| Compound | Symmetry | System | Theory | Remark | Result |
|---|---|---|---|---|---|
| In-Ga-Zn oxide (amorphous, 2:1:2 metal atomic ratio) | - | In atom (bonded to 5 O; 3.30 Å from the defect) at an O vacancy (charge 0; the missing O was bonded to 1 In, 1 Ga and 1 Zn; nearest metals Ga at 1.6 Å, In at 1.6 Å, Zn at 2.0 Å, In at 3.3 Å and Zn at 3.4 Å) | r2SCAN | not checked against measurements; a learned potential made the glass; with the core hole its sign may differ | ΔEB(In 1s, initial state) with respect to the pristine-film In average -0.13 eV; In 1s binding energy shift without final-state effects, relative to the same atom in the absence of the defect 0.07 eV |
| TiN(111), with a full layer of NH in the places of the next N | - | B atom (in BCl2; bonded to 2 Cl, and to N of the surface) of the adsorbed product of the step N-H* + BCl3 → N-BCl2* + HCl, coverage 1.08 per nm² | RPBE ΔSCF on r2SCAN+rVV10 geometries | not checked against measurements; an idealized termination; the product may have lower forms | shift in B 1s core ionisation energy (binding energy plus adsorbate-free surface work function) relative to boron attached to 3 Cl in BCl3 gas -6.06 eV |
| rearranged form of amorphous Al2O3 with F | - | recoil ejection of AlF from the surface, kick along the outward normal to the group AlF as a whole with ligands that it shared with its neighbours, which has 3 Al-O and 1 F-Al bonds to the surface and whose Al lies 2.74 Å below the highest atom, 1.11 nm² cell at 0 K, one trajectory after a recoil of 20.1 eV | r2SCAN molecular dynamics | a learned potential made the glass | rise in potential energy 57.46 fs into the simulation 11.56 eV; rise in potential energy 72.03 fs into the simulation 13.43 eV; rise in potential energy 97.56 fs into the simulation 13.18 eV; rise in potential energy 132.38 fs into the simulation 12.63 eV |
| polar orthorhombic ZrO2 (space group 29) with cation-site Zn at 3.12% and compensating O vacancies on 1.56% of the O sublattice | - | in-plane cell vectors of the polar phase's (001) plane scaled by +2% biaxial strain, own orientation of lowest energy, one special quasi-random Zr31ZnO63 cell | HSE06 on r2SCAN+rVV10 geometries | not checked against measurements | HOMO energy relative to the polar Pca2_1 film, anion-aligned -0.04 eV; ΔE_CBM vs polar Pca21 film (anion alignment) 0.02 eV |
| polar orthorhombic (Pca21) Hf0.25Zr0.75O2 with Ti on 3.12% of the cation sites | - | stress-free, one quasi-random Zr24Hf7TiO64 cell, lowest unconstrained path found for polarization reversal in 32 formula units | r2SCAN+rVV10 | - | average volume per cation in the transition-state structure 33.71 Å^3; computed band gap (at the transition state) 3.7 eV |
| Ga2O3 in the amorphous state | - | Ga atom (neighbours O at 1.85, 1.87 and 1.87 Å; nearest metal Ga at 2.66 Å; 1.19 Å from the defect) with the most spin in its sphere at an O vacancy with one H 3.0 Å away (charge 0; as H on metal; the missing O was bonded to 3 Ga; the metals nearest to the vacant site are Ga at 1.2 Å, Ga at 1.8 Å, Ga at 2.5 Å, Ga at 3.1 Å and Ga at 3.2 Å) | LAK on r2SCAN geometries | a learned potential made the glass; this form is never the stable one in HSE06 | integrated s spin density within the atom's PAW sphere 0.123 electrons; p-orbital spin population in the atom's PAW sphere 0.128 electrons; atomic d spin population ρd within the PAW radius 0.008 electrons |
| the gas-phase protolysis CrO2Cl2 + H2O2 → CrO2(OOH)Cl + HCl | - | - | ωB97X-D3(BJ) | - | length of the newly formed Cr–O bond in the first product 1.77 Å; MBO(Cr–O) for the new bond in the first product 1.10; net atomic charge of Cr in the first product by Hirshfeld partitioning 0.73 e; length of the newly formed H–Cl bond in the second product 1.28 Å; H–Cl Mayer bond order in the second product (new bond) 0.99 |
| As_Ga near the Al2O3/As-terminated GaAs(001) interface | - | 5.2 Å into the GaAs from interface 2, the lower As-terminated (001) face of GaAs against Al2O3, at a site bonded to 4 As, Fermi level at the VBM of GaAs, against grey As and α-Ga | r2SCAN | one site in one model; not checked against measurements | defect formation energy E_f for q = +2 1.86 eV; defect formation energy E_f for q = +1 1.92 eV; defect formation energy E_f for q = 0 2.32 eV |
| OH-terminated α-cristobalite SiO2(101) with 4.9 single Si-OH groups per nm² | - | those unreacted O-H bonds that were held in place (4 per cell) around the step O-HfI3* + NH3 → O-HfI2(NH2)* + HI (earlier: HfI4 binds at O-H and loses I as HI), supercell cross-section 1.6 nm² | finite-field PBEsol | not checked against measurements; another conformer than in r2SCAN+rVV10; each bond is taken as a local mode | total integrated IR intensity of their stretching bands before the step (out-of-plane polarization) 253 km/mol |
| amorphous gallium zinc oxide with an atomic Ga:Zn ratio of 2:1 | - | Ga atom (bonded to 4 O; 3.29 Å from the defect) at an O vacancy holding two H (charge +2; as one H on metal and a hydroxyl; the missing O was bonded to 2 Ga and 2 Zn; nearest metals Ga at 1.9 Å, Zn at 1.9 Å, Ga at 2.4 Å, Zn at 2.5 Å and Zn at 3.3 Å) | r2SCAN | such values missed their lab check; a learned potential made the glass | C_Q (e²qQ/h) of ⁷¹Ga 29.7 MHz; asymmetry parameter of the nuclear quadrupole interaction 0.23 |
| bare m-HfO2(001) surface | - | surface Hf atom (bonded to 6 O, and to Cl of the adsorbate; 1.1 Å below the adsorbate-free surface's top heavy atom; one of 2 alike) beside intact adsorbed SiCl4, coverage = 0.95/nm2 | PBEsol ΔSCF on r2SCAN+rVV10 geometries | its lab check passed, but had no case like this; the surface is metastable, as it has a lower form; its calibration, in a metal, may not carry over; at best metastable, as a reacted form is lower; less sure for a transition metal in a compound | Hf 4f7/2 BE (vs. E_vac of the adsorbate-free surface, one-point calibration to experiment) 21.92 eV |
| clean Co(0001) | - | band of the bend of NH bonded to C and two Co (mixed with the bend of CH bonded to two C; the highest in wavenumber of 3 such; one mode per cell) at the reacting site after the step aniline → NHPh* + H* (aniline dissociates at a bond to H), supercell cross-section 0.8 nm² | rev-vdW-DF2 | such values missed their lab check in r2SCAN+rVV10; the product may have lower forms | harmonic vibrational wavenumber ν̃ 1125 1/cm |
| extra Au atom in organosilicate glass (SiCOH) with CH2 as a quarter of its bridges | - | q = +3, average of the lowest-energy sites of the cells | r2SCAN | the glass is a bond-switching model | QTAIM charge of Au 0.24 e; total magnetic moment 0.0 μ_B |
| rocksalt MgO/BeO (111) superlattice | - | 4/2 cation-plane stacking, zero stress, P21/m symmetry | r2SCAN+rVV10 | not checked against measurements | O-projected weight of the valence band edge 0.98; CBM O fraction 0.52; CBM Mg fraction 0.38; CBM Be fraction 0.10 |
| GaN | - | oxygen atom occupying a nitrogen lattice site complexed with the gallium vacancy, μ_tot(q = +1) = 1 μB, μ_tot(q = 0) = 2 μB | DD-r2SCAN | the spin is unsure; may be a broken-symmetry spin state | ΔQ (+1/0) 1.89 amu^½ Å; largest atom displacement on changing charge state, +1/0 0.18 Å |
| product complex of the gas-phase ligand exchange Rh(Me-amd)(CO)2 + Si2H6 → RhH(CO)2 + CH3NC(CH3)N(CH3)SiH2SiH3 | - | singlet; Me-amd: N,N'-dimethylacetamidinate | ωB97X-D3(BJ) | - | Rh-N bond length (bond that breaks during the reaction) 3.28 Å; MBO of the Rh–N bond that breaks in the reaction 0.00; Si-H bond length (bond that breaks during the reaction) 3.73 Å; MBO of the Si–H bond that breaks in the reaction 0.00; Rh-H bond distance (bond that forms during the reaction) 1.59 Å; Rh-H Mayer bond order (bond formed by the reaction) 0.87 |
| surface step Co(CH2CHCH2)(CO)3* + H* → Co(CO)3* + CH3CHCH2* on the Si-terminated CoSi2(111) surface carrying 8.1 preadsorbed H per nm² | - | cell cross-section 1.49 nm^2 | rev-vdW-DF2 | this method missed its lab check on clean surfaces' barriers; the layer has a lower arrangement that the search missed; the barrier may be far too high, as the path may not begin at the reactant's lowest pose; only an estimate, as no saddle converged | activation barrier with respect to the separately adsorbed reactants 1.81 eV |
| ferroelectric LiTaO3 | - | gadolinium atom occupying a tantalum lattice site | r2SCAN | - | shortest Gd–O separation, defect charge +2 2.12 Å; Gd displacement from the ideal lattice site, charge state +2 0.11 Å; shortest Gd–O separation, defect charge -1 2.16 Å; Gd displacement from the ideal lattice site, charge state -1 0.04 Å; shortest Gd–O separation, defect charge -2 2.16 Å; Gd displacement from the ideal lattice site, charge state -2 0.08 Å |
| N2H4 on ruthenium(0001) with a chd precoverage of 1.9 per nm² | - | 1.59 nm² cell, chd: 1,3-cyclohexadiene | rev-vdW-DF2 | this method missed its lab check on clean surfaces; the clean surface's cell may differ in width | weakening of adsorption relative to the clean surface (positive if weaker) 0.49 eV |
| the reaction SiBr3N(CH3)2* → SiBr2N(CH3)2* + Br* on Si-terminated HfSi(210) (axes b < c < a) | - | - | rev-vdW-DF2 | not checked against measurements; a bond is so stretched that an adsorbate may be little more than its pieces | reaction energy relative to isolated adsorbed species, without coadsorbate interactions -1.76 eV |
| wurtzite AlN | P63mc | Ca on Al's site next to O on N's site, in its lowest form at each charge | HSE06 | not checked against measurements | defect relaxation volume in charge state +1 at EF = E_VBM 10.4 Å^3; trace of the relaxation volume tensor for q = +1, EF at the CBM 17.4 Å^3; biaxial strain coefficient of the formation energy ((001) plane, tensile strain positive) in charge state +1, Fermi energy at the valence-band maximum -151 meV/%; lowest slope of formation energy vs. tensile strain among defect orientations, uniaxial stress along [100], charge +1, Fermi level at the valence band maximum -66 meV/%; strain coefficient of the formation energy (tension positive) for uniaxial loading along [100] with free lateral relaxation, most positive over orientations, charge +1, Fermi level at EV -31 meV/% |
| anatase TiO2(001) hydroxylated to 4.7 terminal OH groups/nm² | - | C atom (in C12H30N3Ti; bonded to 3 H and C; one of 6 alike) of the adsorbed product of the step O-H* + Ti(NEt2)4 → O-Ti(NEt2)3* + HNEt2, coverage = 0.78/nm2 | r2SCAN ΔSCF on r2SCAN+rVV10 geometries | not checked against measurements; the real surface's full reconstruction is left out; the product may have lower forms | core-level C 1s binding-energy shift (relative to C bonded to 3 H and C in gaseous Ti(NEt2)4) -0.18 eV; initial-state part of the C 1s shift (relative to C bonded to 3 H and C in gaseous Ti(NEt2)4) 0.66 eV; final-state (screening) part of the C 1s shift (relative to C bonded to 3 H and C in gaseous Ti(NEt2)4) -0.84 eV |
| interstitial F near the interface of amorphous Al2O3 on amorphous InGaZn4O7 | - | 0.9 Å into the amorphous Al2O3 from interface 1, bonded to 1 Al + 1 Ga + 1 Zn at charge -1, Fermi level at the VBM of amorphous InGaZn4O7, against F2 molecules | HISS | one site in one model; not converged with the cell's size; not checked against measurements | defect formation energy E_f for q = -1 -0.09 eV |
| adsorbate-free InSb(110) | - | reaction Si2H6(g) → SiH3* + SiH3* (dissociative adsorption; SiH3 goes to the In atom and SiH3 to the Sb atom) at two bonded surface atoms (bare In and bare Sb), periodic surface cell, 1.80 nm² | transition-state theory on ωB97M-V//r2SCAN+rVV10 | r2SCAN+rVV10 missed its lab check on barriers | log10 r (r in s⁻¹ per free site), from the gas phase at 1 Torr and 300 °C -9.3; log10 r (r in s⁻¹ per free site), from the gas phase at 1 Torr and 400 °C -7.5; log10 r (r in s⁻¹ per free site), from the gas phase at 1 Torr and 500 °C -6.2; common logarithm of the rate constant in s⁻¹ for the adsorbed reactant to cross the barrier at 300 °C -3.8; common logarithm of the rate constant in s⁻¹ for the adsorbed reactant to cross the barrier at 400 °C -1.4; common logarithm of the rate constant in s⁻¹ for the adsorbed reactant to cross the barrier at 500 °C 0.4 |